Relaxed structures from a DFT study of Ni(EtCp) adsorbed on Al-terminated NiAl(100)

They can include metastable forms and reference structures, such as a clean host or a free molecule. Learned potentials proposed many of the starting structures, and made any amorphous part.

A slab (Al48C7H9Ni37), relaxed in rev-vdW-DF2 with the first 48 atoms held:
101
Lattice="10.3862 0 0 -3.9947 9.5872 0 0 0 27.5" pbc="T T F"
Al 1.997 0.4 6
Al 5.992 1.198 6
Al -0.399 1.997 6
Al 3.595 2.796 6
Al 7.59 3.595 6
Al 1.198 4.394 6
Al 5.193 5.193 6
Al -1.198 5.992 6
Al 2.796 6.791 6
Al 6.791 7.59 6
Al 0.399 8.389 6
Al 4.394 9.188 6
Ni 0 0 7.44
Ni 3.995 0.799 7.44
Ni 7.989 1.598 7.44
Ni 1.598 2.397 7.44
Ni 5.593 3.196 7.44
Ni -0.799 3.995 7.44
Ni 3.196 4.794 7.44
Ni 7.19 5.593 7.44
Ni 0.799 6.392 7.44
Ni 4.794 7.19 7.44
Ni -1.598 7.989 7.44
Ni 2.397 8.788 7.44
Al 1.997 0.4 8.881
Al 5.992 1.198 8.881
Al -0.399 1.997 8.881
Al 3.595 2.796 8.881
Al 7.59 3.595 8.881
Al 1.198 4.394 8.881
Al 5.193 5.193 8.881
Al -1.198 5.992 8.881
Al 2.796 6.791 8.881
Al 6.791 7.59 8.881
Al 0.399 8.389 8.881
Al 4.394 9.188 8.881
Ni 0 0 10.321
Ni 3.995 0.799 10.321
Ni 7.989 1.598 10.321
Ni 1.598 2.397 10.321
Ni 5.593 3.196 10.321
Ni -0.799 3.995 10.321
Ni 3.196 4.794 10.321
Ni 7.19 5.593 10.321
Ni 0.799 6.392 10.321
Ni 4.794 7.19 10.321
Ni -1.598 7.989 10.321
Ni 2.397 8.788 10.321
Al 3.601 2.781 11.74
Al 5.205 5.199 11.739
Al 6.778 7.576 11.737
Al 2.013 0.412 11.751
Al 5.999 1.18 11.772
Al -0.399 2.026 11.789
Al 7.612 3.597 11.766
Al 1.174 4.407 11.777
Al -1.198 5.97 11.785
Al 2.756 6.803 11.774
Al 0.428 8.388 11.794
Al 4.378 9.186 11.792
Ni 0.025 0.021 13.146
Ni 5.592 3.212 13.148
Ni 3.207 4.771 13.137
Ni -1.602 7.988 13.145
Ni 8.001 1.594 13.203
Ni 1.619 2.424 13.208
Ni 4.721 7.166 13.18
Ni 4.008 0.788 13.254
Ni 7.198 5.567 13.279
Ni 0.744 6.401 13.316
Ni -0.793 3.995 13.373
Ni 2.434 8.799 13.405
Al 6.724 7.556 14.483
Al 2.067 0.427 14.62
Al 6.002 1.266 14.612
Al 3.629 2.816 14.587
Al 7.557 3.552 14.606
Al 1.257 4.38 14.634
Al 5.162 5.177 14.575
Al 2.797 6.726 14.63
Al -0.374 1.965 14.709
Al -1.253 6.041 14.712
Al 0.385 8.416 14.707
Al 4.453 9.194 14.735
Ni -3.791 9.428 15.823
C -0.598 8.337 16.508
C -1.209 6.927 16.664
C -1.802 9.308 16.752
H 6.414 5.582 17.005
H -0.556 6.184 17.15
H 2.448 0.637 17.299
C -2.51 7.096 17.291
H 0.134 8.524 17.319
C -2.861 8.459 17.353
H 8.461 4.334 17.688
C 7.04 5.989 17.837
H -3.618 8.812 18.067
C 7.826 4.824 18.443
H 6.317 6.401 18.56
H 7.138 4.063 18.836
H -1.912 5.162 19.265

A slab (Al48C7H9Ni37), relaxed in rev-vdW-DF2 with the first 48 atoms held:
101
Lattice="10.3862 0 0 -3.9947 9.5872 0 0 0 27.5" pbc="T T F"
Al 1.997 0.4 6
Al 5.992 1.198 6
Al -0.399 1.997 6
Al 3.595 2.796 6
Al 7.59 3.595 6
Al 1.198 4.394 6
Al 5.193 5.193 6
Al -1.198 5.992 6
Al 2.796 6.791 6
Al 6.791 7.59 6
Al 0.399 8.389 6
Al 4.394 9.188 6
Ni 0 0 7.44
Ni 3.995 0.799 7.44
Ni 7.989 1.598 7.44
Ni 1.598 2.397 7.44
Ni 5.593 3.196 7.44
Ni -0.799 3.995 7.44
Ni 3.196 4.794 7.44
Ni 7.19 5.593 7.44
Ni 0.799 6.392 7.44
Ni 4.794 7.19 7.44
Ni -1.598 7.989 7.44
Ni 2.397 8.788 7.44
Al 1.997 0.4 8.881
Al 5.992 1.198 8.881
Al -0.399 1.997 8.881
Al 3.595 2.796 8.881
Al 7.59 3.595 8.881
Al 1.198 4.394 8.881
Al 5.193 5.193 8.881
Al -1.198 5.992 8.881
Al 2.796 6.791 8.881
Al 6.791 7.59 8.881
Al 0.399 8.389 8.881
Al 4.394 9.188 8.881
Ni 0 0 10.321
Ni 3.995 0.799 10.321
Ni 7.989 1.598 10.321
Ni 1.598 2.397 10.321
Ni 5.593 3.196 10.321
Ni -0.799 3.995 10.321
Ni 3.196 4.794 10.321
Ni 7.19 5.593 10.321
Ni 0.799 6.392 10.321
Ni 4.794 7.19 10.321
Ni -1.598 7.989 10.321
Ni 2.397 8.788 10.321
Al 2.015 0.404 11.757
Al 5.993 1.182 11.789
Al -0.402 2.016 11.759
Al 3.6 2.786 11.773
Al 7.604 3.601 11.79
Al 1.187 4.394 11.772
Al 5.204 5.192 11.771
Al -1.212 5.986 11.79
Al 2.791 6.802 11.768
Al 6.791 7.573 11.761
Al 0.399 8.403 11.792
Al 4.377 9.182 11.762
Ni -0.002 0.004 13.149
Ni 8.028 1.574 13.229
Ni 1.595 2.387 13.2
Ni 5.599 3.188 13.209
Ni 3.195 4.798 13.225
Ni 0.795 6.388 13.221
Ni 4.798 7.191 13.211
Ni -1.638 8.013 13.221
Ni 4.005 0.802 13.348
Ni -0.806 4.007 13.344
Ni 7.194 5.587 13.345
Ni 2.389 8.792 13.341
Al 1.95 0.412 14.61
Al -0.367 1.965 14.625
Al 3.589 2.81 14.619
Al 1.21 4.379 14.614
Al 5.184 5.184 14.608
Al 2.801 6.784 14.596
Al 6.759 7.631 14.631
Al 0.358 8.356 14.648
Al 4.443 9.173 14.63
Al 6.033 1.23 14.657
Al 7.573 3.547 14.653
Al -1.185 6.045 14.656
Ni 3.193 4.798 15.989
H 1.336 2.274 17.379
H 3.672 1.258 17.464
H 2.66 7.231 17.505
C 4.213 5.601 17.641
C 2.899 6.17 17.556
H 5.15 6.155 17.622
C 1.955 5.097 17.685
H 0.871 5.207 17.711
C 4.069 4.19 17.829
H 4.888 3.482 17.934
C 2.673 3.869 17.879
C 2.053 2.537 18.181
C 3.054 1.399 18.365
H 2.53 0.452 18.554
H 1.442 2.646 19.095
H 3.73 1.59 19.213

A slab (Al48C7H9Ni37), relaxed in rev-vdW-DF2 with the first 48 atoms held:
101
Lattice="10.3862 0 0 -3.9947 9.5872 0 0 0 27.5" pbc="T T F"
Al 1.997 0.4 6
Al 5.992 1.198 6
Al -0.399 1.997 6
Al 3.595 2.796 6
Al 7.59 3.595 6
Al 1.198 4.394 6
Al 5.193 5.193 6
Al -1.198 5.992 6
Al 2.796 6.791 6
Al 6.791 7.59 6
Al 0.399 8.389 6
Al 4.394 9.188 6
Ni 0 0 7.44
Ni 3.995 0.799 7.44
Ni 7.989 1.598 7.44
Ni 1.598 2.397 7.44
Ni 5.593 3.196 7.44
Ni -0.799 3.995 7.44
Ni 3.196 4.794 7.44
Ni 7.19 5.593 7.44
Ni 0.799 6.392 7.44
Ni 4.794 7.19 7.44
Ni -1.598 7.989 7.44
Ni 2.397 8.788 7.44
Al 1.997 0.4 8.881
Al 5.992 1.198 8.881
Al -0.399 1.997 8.881
Al 3.595 2.796 8.881
Al 7.59 3.595 8.881
Al 1.198 4.394 8.881
Al 5.193 5.193 8.881
Al -1.198 5.992 8.881
Al 2.796 6.791 8.881
Al 6.791 7.59 8.881
Al 0.399 8.389 8.881
Al 4.394 9.188 8.881
Ni 0 0 10.321
Ni 3.995 0.799 10.321
Ni 7.989 1.598 10.321
Ni 1.598 2.397 10.321
Ni 5.593 3.196 10.321
Ni -0.799 3.995 10.321
Ni 3.196 4.794 10.321
Ni 7.19 5.593 10.321
Ni 0.799 6.392 10.321
Ni 4.794 7.19 10.321
Ni -1.598 7.989 10.321
Ni 2.397 8.788 10.321
Al 1.984 0.385 11.741
Al 3.608 2.814 11.742
Al 5.187 5.182 11.736
Al 6.798 7.598 11.736
Al 6.007 1.202 11.795
Al -0.428 2.001 11.789
Al 7.615 3.579 11.78
Al 1.186 4.421 11.788
Al -1.176 5.976 11.772
Al 2.777 6.788 11.759
Al 0.403 8.373 11.795
Al 4.39 9.206 11.758
Ni 1.603 2.4 13.109
Ni 4.809 7.179 13.119
Ni 10.364 0.006 13.232
Ni 3.955 0.821 13.162
Ni 5.623 3.211 13.214
Ni 3.183 4.811 13.233
Ni 7.172 5.6 13.152
Ni -1.603 7.961 13.208
Ni 2.413 8.781 13.189
Ni -0.756 3.973 13.333
Ni 7.981 1.574 13.379
Ni 0.814 6.406 13.379
Al 1.908 0.356 14.581
Al 3.603 2.888 14.577
Al 7.568 3.63 14.622
Al 5.207 5.226 14.572
Al -1.249 6.002 14.591
Al 2.863 6.817 14.608
Al 6.763 7.564 14.572
Al 4.397 9.115 14.607
Al 5.958 1.176 14.711
Al -0.353 1.975 14.715
Al 1.246 4.364 14.735
Al 0.411 8.426 14.708
Ni 3.802 0.918 15.761
C 0.726 2.048 16.477
C 1.584 3.37 16.533
C 1.736 0.909 16.8
C 3.044 2.836 16.751
H -0.304 5.554 17.093
H 3.761 3.544 17.186
H -2.645 9.571 17.243
H -0.013 2.05 17.304
C 2.926 1.517 17.361
H -0.923 4.025 17.756
C 1.265 4.207 17.795
C -0.142 4.792 17.877
H 1.997 5.033 17.864
H 3.47 1.164 18.241
H 1.439 3.566 18.684
H -0.303 5.287 18.846

A slab (Al48C7H9Ni37), relaxed in rev-vdW-DF2 with the first 48 atoms held:
101
Lattice="10.3862 0 0 -3.9947 9.5872 0 0 0 27.5" pbc="T T F"
Al 1.997 0.4 6
Al 5.992 1.198 6
Al -0.399 1.997 6
Al 3.595 2.796 6
Al 7.59 3.595 6
Al 1.198 4.394 6
Al 5.193 5.193 6
Al -1.198 5.992 6
Al 2.796 6.791 6
Al 6.791 7.59 6
Al 0.399 8.389 6
Al 4.394 9.188 6
Ni 0 0 7.44
Ni 3.995 0.799 7.44
Ni 7.989 1.598 7.44
Ni 1.598 2.397 7.44
Ni 5.593 3.196 7.44
Ni -0.799 3.995 7.44
Ni 3.196 4.794 7.44
Ni 7.19 5.593 7.44
Ni 0.799 6.392 7.44
Ni 4.794 7.19 7.44
Ni -1.598 7.989 7.44
Ni 2.397 8.788 7.44
Al 1.997 0.4 8.881
Al 5.992 1.198 8.881
Al -0.399 1.997 8.881
Al 3.595 2.796 8.881
Al 7.59 3.595 8.881
Al 1.198 4.394 8.881
Al 5.193 5.193 8.881
Al -1.198 5.992 8.881
Al 2.796 6.791 8.881
Al 6.791 7.59 8.881
Al 0.399 8.389 8.881
Al 4.394 9.188 8.881
Ni 0 0 10.321
Ni 3.995 0.799 10.321
Ni 7.989 1.598 10.321
Ni 1.598 2.397 10.321
Ni 5.593 3.196 10.321
Ni -0.799 3.995 10.321
Ni 3.196 4.794 10.321
Ni 7.19 5.593 10.321
Ni 0.799 6.392 10.321
Ni 4.794 7.19 10.321
Ni -1.598 7.989 10.321
Ni 2.397 8.788 10.321
Al 2.011 0.406 11.79
Al 5.982 1.198 11.773
Al -0.388 1.997 11.77
Al 3.581 2.791 11.788
Al 7.586 3.605 11.77
Al 1.199 4.378 11.762
Al 5.194 5.207 11.789
Al -1.214 5.986 11.762
Al 2.814 6.795 11.759
Al 6.791 7.575 11.788
Al 0.397 8.406 11.758
Al 4.397 9.178 11.773
Ni 7.992 1.599 13.228
Ni 5.585 3.197 13.213
Ni -0.797 4 13.212
Ni 3.16 4.817 13.223
Ni 0.801 6.394 13.156
Ni -1.562 7.964 13.22
Ni 2.389 8.779 13.207
Ni -3.99 9.581 13.217
Ni 3.991 0.812 13.34
Ni 1.607 2.39 13.343
Ni 7.182 5.595 13.343
Ni 4.809 7.188 13.34
Al 6.004 1.194 14.617
Al -0.405 1.997 14.599
Al 7.59 3.586 14.604
Al 1.168 4.433 14.63
Al -1.151 5.979 14.63
Al 2.757 6.802 14.617
Al 0.425 8.356 14.615
Al 4.383 9.193 14.611
Al 1.984 0.35 14.652
Al 3.61 2.847 14.658
Al 5.154 5.159 14.654
Al 6.834 7.621 14.656
Ni 7.993 1.594 15.985
C 9.267 2.037 17.606
H -0.082 2.364 17.582
C 8.114 2.891 17.641
H 8.127 3.98 17.634
H 2.927 8.202 17.592
C 8.808 0.684 17.717
H 1.514 9.252 17.675
H 5.447 9.385 17.748
C 7.378 0.689 17.834
C 6.957 2.058 17.775
H 5.928 2.407 17.844
C 2.516 9.088 18.107
C 2.394 8.803 19.61
H 1.754 7.926 19.784
H 5.949 0.072 20.141
H 3.38 8.6 20.054

A slab (Al48C7H9Ni37), relaxed in rev-vdW-DF2 with the first 48 atoms held:
101
Lattice="10.3862 0 0 -3.9947 9.5872 0 0 0 27.5" pbc="T T F"
Al 1.997 0.4 6
Al 5.992 1.198 6
Al -0.399 1.997 6
Al 3.595 2.796 6
Al 7.59 3.595 6
Al 1.198 4.394 6
Al 5.193 5.193 6
Al -1.198 5.992 6
Al 2.796 6.791 6
Al 6.791 7.59 6
Al 0.399 8.389 6
Al 4.394 9.188 6
Ni 0 0 7.44
Ni 3.995 0.799 7.44
Ni 7.989 1.598 7.44
Ni 1.598 2.397 7.44
Ni 5.593 3.196 7.44
Ni -0.799 3.995 7.44
Ni 3.196 4.794 7.44
Ni 7.19 5.593 7.44
Ni 0.799 6.392 7.44
Ni 4.794 7.19 7.44
Ni -1.598 7.989 7.44
Ni 2.397 8.788 7.44
Al 1.997 0.4 8.881
Al 5.992 1.198 8.881
Al -0.399 1.997 8.881
Al 3.595 2.796 8.881
Al 7.59 3.595 8.881
Al 1.198 4.394 8.881
Al 5.193 5.193 8.881
Al -1.198 5.992 8.881
Al 2.796 6.791 8.881
Al 6.791 7.59 8.881
Al 0.399 8.389 8.881
Al 4.394 9.188 8.881
Ni 0 0 10.321
Ni 3.995 0.799 10.321
Ni 7.989 1.598 10.321
Ni 1.598 2.397 10.321
Ni 5.593 3.196 10.321
Ni -0.799 3.995 10.321
Ni 3.196 4.794 10.321
Ni 7.19 5.593 10.321
Ni 0.799 6.392 10.321
Ni 4.794 7.19 10.321
Ni -1.598 7.989 10.321
Ni 2.397 8.788 10.321
Al 1.204 4.409 11.738
Al 2.795 6.776 11.741
Al 4.414 9.192 11.74
Al 2.008 0.378 11.794
Al 5.973 1.214 11.778
Al -0.404 1.979 11.755
Al 3.613 2.797 11.782
Al 7.566 3.583 11.788
Al 5.194 5.172 11.762
Al -1.205 6.007 11.789
Al 6.81 7.596 11.768
Al 0.378 8.418 11.768
Ni 4.782 7.185 13.142
Ni 2.437 8.78 13.139
Ni 7.977 1.573 13.217
Ni 1.596 2.405 13.158
Ni -0.801 3.965 13.156
Ni 7.179 5.588 13.184
Ni 0.792 6.456 13.185
Ni 3.958 0.835 13.318
Ni 3.219 4.783 13.262
Ni -3.969 9.582 13.262
Ni 5.58 3.196 13.365
Ni -1.597 7.971 13.39
Al 1.217 4.478 14.509
Al 6.026 1.152 14.623
Al -0.399 1.923 14.627
Al 5.207 5.244 14.617
Al 2.811 6.814 14.581
Al 6.735 7.552 14.609
Al 0.471 8.406 14.594
Al 4.392 9.148 14.583
Al 1.967 0.407 14.739
Al 3.533 2.816 14.711
Al 7.606 3.597 14.694
Al -1.208 5.947 14.701
Ni -0.617 3.895 15.802
C 1.677 1.319 16.573
C 2.709 2.49 16.626
C 0.285 2.06 16.728
H -0.751 8.498 17.111
H 3.636 2.261 17.181
C 1.991 3.634 17.173
H -0.46 1.472 17.283
C 0.622 3.383 17.31
H 2.477 4.543 17.536
C 1.797 0.392 17.806
H -3.034 9.257 17.774
C -0.888 9.209 17.945
H 3.986 0.284 17.964
H -0.011 3.961 17.999
H 1.64 1.004 18.718
H -0.88 8.621 18.876
